According to r²SCAN, Cs₃Ba₄C₃O₉F₅ (space group #186) (remark: has imaginary modes; without LO-TO splitting) has a highest-frequency Γ mode without LO–TO splitting of 1449 cm⁻¹.
According to r²SCAN, InTaO4 (space group Pnc2) has an upper bound on the polarization switching barrier of 78.7 meV/atom, an upper bound to the double-well depth of the polar distortion of 78.7 meV/atom, an upper limit on the intrinsic ferroelectric switching field E_sw of 219 MV/cm and an excess energy of the non-polar reference phase over the polar crystal of 78.7 meV/atom.
At the r2SCAN+rVV10 level, Cd₄CsAs₃ (space group #123) shows an average on-site force constant of Cs of 21 N/m, an average on-site force constant of Cd of 67 N/m and an average on-site force constant of As of 91 N/m.
According to r2SCAN and r2SCAN+rVV10, ordered Hg₀.₂₅Cd₀.₇₅Se (space group #215) has a maximum polar-mode LO frequency ω_LO of 199 cm⁻¹.